Calculated properties

We ran RPBE//r2SCAN+rVV10 on the reaction Cl* + H* → HCl(g) (recombinative desorption) at the two atoms of one dimer (Ge-Cl and Ge-H) on hydrogen-covered Si₀.₇₅Ge₀.₂₅ (001) surface with 2×1 periodicity, apart from the reaction site, with in-plane lattice constrained to silicon (ε = −1.0%) (2.36 nm² cell) (remark: not checked against measurements; one random arrangement of the alloy) and found that its reaction energy (to the separated products) is 1.52 eV, its reaction energy (to the adsorbed products, before desorption) is 1.53 eV and its desorption energy of the gaseous product is -0.01 eV. We ran DFT-r2SCAN on a Hf atom (bonded to 6 O at 2.07 to 2.45 Å and 1 C at 2.12 Å; bonded to the added C; 2.8 Å into the orthorhombic Hf0.5Zr0.5O2 from the electrode's outer plane that the polarization points towards) at interstitial C (1.4 Å outside the electrode's outer plane that the polarization points towards) in a stack of TiN(111)/Hf₀.₅Zr₀.₅O₂ (orthorhombic)/TiN(111) + 5.6 O/nm² (remark: one small model of the interface; the oxide has a head-to-head domain wall; includes a wider rearrangement of the stack) and found that its Bader charge of Hf (ground state) is 2.52 e and its gain of electrons on the atom with a core hole (in the bands within about 1 eV of the Fermi level) is 0.43. When an In atom (bonded to 6 O; 3.48 Å from the defect) at an O vacancy (charge 0; the missing O was bonded to 2 In and 1 Ga; nearest metals Ga at 1.6 Å, In at 1.7 Å, In at 2.5 Å, In at 3.5 Å and In at 3.5 Å) in a-InGaZnO₄ obtained at a quenching rate of 270 K ps⁻¹ is calculated with LAK on r2SCAN geometries (remark: such values missed their lab check, which had only other elements; a learned potential made the glass), the quadrupole coupling C_Q of ¹¹⁵In is -205 MHz. When Cu in an interstitial position in baddeleyite-type HfO₂ (charge +3, atom: O with 1 Cu at 1.83 Å and 3 Hf at 2.18 to 2.24 Å, 1.8 Å from the defect) is calculated with PBEsol ΔSCF on r2SCAN geometries (remark: such values missed their lab check; less sure, as charge may have moved towards the hole), the core-level O 1s binding-energy shift (relative to the same site in the perfect crystal) is 1.44 eV and the core-level O 1s binding-energy shift (relative to the mean over O's sites in the perfect crystal) is 1.20 eV. We ran DFT-HSE06 on polar orthorhombic (Pca21) ZrO2 with Gd on 6.25% of the cation sites, Ti on 3.12% of the cation sites and compensating vacancies on 1.56% of the O sites (stress-free, one quasi-random Zr29Gd2TiO63 cell) (remark: not checked against measurements; uncertain, as one strain is very soft) and found that its Hill bulk modulus is 157 GPa and its Hill shear modulus is 86 GPa. When a substitutional Cl impurity at the O site next to an O monovacancy in sapphire (Al₂O₃) (charge +1, atom: Al with 3 O at 1.79 to 2.10 Å and 1 Cl at 2.19 Å, 1.4 Å from the defect) is calculated with DFT-r2SCAN, the Bader charge of Al (ground state) is 1.18 e and the change in the Bader charge of Al (from the perfect crystal) is -1.33 e. We ran DFT (LDA) on La/Al co-doped CaTiO₃ perovskite (1 La replacing Ca and 1 Al replacing Ti per 8 f.u.) (one quasi-random cell, stress-free, space group P1, pseudocubic axes a ≤ b ≤ c) (remark: the same calculation in r2SCAN+rVV10 missed its lab check) and found that its soft-mode frequency along a is 94 cm-1, its soft-mode frequency along b is 82 cm-1, its soft-mode frequency along c is 77 cm-1, its soft-mode share of the ionic permittivity along a is 0.14, its soft-mode share of the ionic permittivity along b is 0.30 and its soft-mode share of the ionic permittivity along c is 0.47. When the reaction iPrOH → C3H7O* + H* (by C-H scission, with the H going to the surface's N; iPrOH = isopropanol) on clean (100) surface of TiN (1.16 nm² cell) is calculated with RPBE//r2SCAN+rVV10 (remark: r2SCAN+rVV10 missed its lab check on barriers; its electronic state is in doubt), the activation barrier (from the adsorbed state) is 1.56 eV and the transition-state energy (relative to the separated reactants) is 1.49 eV.